First-principles data

OS$_{3}$Zn$_{4}$ in P-43m, no. 215 / r²SCAN / computed band gap 1.54 eV
Ag$_{2}$S$_{2}$Sr in P-3m1, no. 164 / r²SCAN / mean polar LO phonon energy 29 meV
Ba4CoRe2O12 in R-3m / r2SCAN+U / one-dimensional rms displacement of Ba atoms at 0 K 0.036 angstrom / one-dimensional rms displacement of Co atoms at 0 K 0.041 angstrom / one-dimensional rms displacement of Re atoms at 0 K 0.027 angstrom / one-dimensional rms displacement of O atoms at 0 K 0.059 angstrom
Ag2InBS4 in I-4 / r²SCAN / max. phonon frequency 625 1/cm / highest zone-centre LO frequency 621 1/cm / average phonon frequency ⟨ω⟩ 238 1/cm / T$_{D}$ derived from the average phonon frequency 456 K / widest gap in the phonon density of states 164 1/cm / zero-point energy (ZPE) 44.2 meV atom⁻¹
Ag$_{2}$KS$_{4}$Sb in I-42m, no. 121 / r²SCAN / NLO coefficient d$_{powder}$ 20.0 pm/V / maximum SHG coefficient d for parallel pump and harmonic polarizations 27.3 pm/V / Miller's ratio 0.154 pm/V
O$_{4}$SiTh in I4$_{1}$/amd, no. 141 / r²SCAN / computed E$_{g}$ (direct) 5.68 eV / computed band gap with SOC 5.64 eV
CoCrInS$_{3}$ in P2$_{1}$/m, no. 11 / r²SCAN / average on-site IFC (Co) 153 N/m / average on-site IFC (In) 17 N/m / average on-site IFC (Cr) 158 N/m / average on-site IFC (S) 125 N/m
Ba$_{2}$S$_{3}$ in I4$_{1}$md, no. 109, hole carriers / HSE06+SOC / Seebeck coefficient α for a doping density of 1e+18/cm³ at 300 K 634 μV/K / Seebeck coefficient α for a doping density of 1e+19/cm³ at 300 K 436 μV/K / Seebeck coefficient α for a doping density of 1e+20/cm³ at 300 K 238 μV/K / Seebeck coefficient α for a doping density of 1e+21/cm³ at 300 K 59 μV/K
BaMoO$_{6}$Sb in P312, no. 149, at 300 K / r2SCAN+U / median free path of the heat carriers 14 nm / median group velocity v$_{g}$ of the heat carriers 2.5 km/s / median relaxation time of heat-carrying phonons 6.4 ps
B$_{4}$S$_{7}$Sn in Pmn2$_{1}$, no. 31 / r²SCAN (remark: signs depend on the cell's orientation) / EO coefficient r33 3.99 pm/V / EO coefficient r13 -0.67 pm/V / EO coefficient r23 -0.60 pm/V / EO coefficient r51 -0.29 pm/V / EO coefficient r42 0.17 pm/V
Mg$_{3}$O$_{8}$V$_{2}$ in R-3m, no. 166, at 300 K / r²SCAN / median free path of the heat carriers 32 nm / median group velocity v$_{g}$ of the heat carriers 4.2 km/s / median relaxation time of heat-carrying phonons 7.6 ps
ZrPdSi in Pnma / r2SCAN+SOC (remark: The undoped crystal's own electrons and holes change the coefficient by 10 μV/K or more up to 10²¹ per cm³ at 300 K, up to 10²¹ at 600 K and up to 10²¹ at 900 K, and the second set's often at heavier doping and lower temperature too. Those values, of which some even have their sign reversed, hang on the overlap, and on giving electrons and holes the same relaxation time. HSE06 gives these bands no gap) / undoped conductivity σ divided by scattering time τ at 300 K 22 ×10¹⁸ per Ω m s / undoped conductivity σ divided by scattering time τ at 600 K 27 ×10¹⁸ per Ω m s / undoped conductivity σ divided by scattering time τ at 900 K 34 ×10¹⁸ per Ω m s
InS$_{6}$Y$_{3}$ in Pnnm, no. 58, at 300 K / r²SCAN / median phonon group velocity (heat-carrying modes, minimum-κ direction) 1.8 km/s / median phonon scattering time for heat-carrying modes in the direction of poorest heat conduction 6.5 ps
Bi$_{2}$NbRh$_{2}$Y in Pmn2$_{1}$, no. 31 / r²SCAN / maximum longitudinal piezoelectric stress coefficient 0.65 C/m² / largest longitudinal piezoelectric modulus d 5.7 pC/N / max. piezo charge constant d (shear mode) 9.8 pC/N / absolute hydrostatic piezoelectric constant d$_{h}$ 1.6 pC/N / maximum longitudinal piezoelectric voltage coefficient 24.5 mV m/N / maximum k_t² 1.0 %
In$_{6}$MoO$_{12}$ in R-3, no. 148 / r²SCAN / ε(0) 73.0
BaCr$_{2}$O$_{8}$Sr in R-3, no. 148 / r²SCAN / strongest IR peak position 906 1/cm / infrared intensity I$_{IR}$ of the strongest IR-active phonon 3465 km/mol / sum of infrared (IR) band intensities 5658 km/mol / highest polar longitudinal optical phonon frequency 984 1/cm
C$_{2}$CaO$_{6}$Zn in R-3, no. 148 / r²SCAN / optical permittivity ε$_{opt}$ 2.90 / ionic part of the relative permittivity 6.40 / RI 1.70 / birefringence magnitude 0.200 / below-bandgap Fresnel reflectance 0.068 / electronic polarizability volume 9.93 Å³ per formula unit [measured: refractive index = 1.55 (minrecordite, at 589 nm, along c)]
melilite-type Ca$_{2}$Ge$_{2}$O$_{7}$Zn / r²SCAN / NLO coefficient d$_{powder}$ 0.21 pm/V / maximum SHG coefficient d for parallel pump and harmonic polarizations 0.29 pm/V / Miller's ratio 0.022 pm/V
orthorhombic CsAlCl4 in #62, positive charge carriers (holes) / HSE06+SOC (remark: The holes are so heavy that they may hop rather than move in bands, which the calculation assumes) / Seebeck coefficient α for a doping density of 1e+18/cm³ at 600 K 774 μV/K / Seebeck coefficient α for a doping density of 1e+19/cm³ at 600 K 575 μV/K / Seebeck coefficient α for a doping density of 1e+20/cm³ at 600 K 377 μV/K / Seebeck coefficient α for a doping density of 1e+21/cm³ at 600 K 180 μV/K
Cd$_{2}$Te$_{3}$Zn in Cc, no. 9, hole carriers / r2SCAN+SOC / Seebeck coefficient α for a doping density of 1e+18/cm³ at 300 K 465 μV/K / Seebeck coefficient α for a doping density of 1e+19/cm³ at 300 K 271 μV/K / Seebeck coefficient α for a doping density of 1e+20/cm³ at 300 K 106 μV/K / Seebeck coefficient α for a doping density of 1e+21/cm³ at 300 K 32 μV/K
Na2AgAs in Cmcm, electrons / r2SCAN+SOC (remark: The undoped crystal's own electrons and holes change the coefficient by 10 μV/K or more up to 10¹⁸ per cm³ at 900 K, and the second set's often at heavier doping and lower temperature too. Those values hang on the gap, and on giving electrons and holes the same relaxation time. r2SCAN usually makes a gap too narrow. HSE06 gives these bands a gap of 1.22 eV) / Seebeck coefficient α for a doping density of 1e+18/cm³ at 600 K -547 μV/K / Seebeck coefficient α for a doping density of 1e+19/cm³ at 600 K -351 μV/K / Seebeck coefficient α for a doping density of 1e+20/cm³ at 600 K -174 μV/K / Seebeck coefficient α for a doping density of 1e+21/cm³ at 600 K -64 μV/K
Ag$_{2}$F$_{7}$Zr in C2/c, no. 15 / r2SCAN and HSE06 / ε(0) 15.6
double perovskite InNbO$_{6}$Sr$_{2}$ in P2$_{1}$/c, no. 14 / r²SCAN / max. phonon frequency 792 1/cm / average phonon frequency ⟨ω⟩ 306 1/cm / T$_{D}$ derived from the average phonon frequency 586 K / widest gap in the phonon density of states 109 1/cm / zero-point energy (ZPE) 56.8 meV atom⁻¹ / c$_{V}$(298 K) 0.424 J/g·K
Ge$_{3}$O$_{8}$Zn$_{2}$ in C2/m, no. 12, hole carriers / HSE06+SOC / Seebeck coefficient α for a doping density of 1e+18/cm³ at 300 K 640 μV/K / Seebeck coefficient α for a doping density of 1e+19/cm³ at 300 K 442 μV/K / Seebeck coefficient α for a doping density of 1e+20/cm³ at 300 K 249 μV/K / Seebeck coefficient α for a doping density of 1e+21/cm³ at 300 K 86 μV/K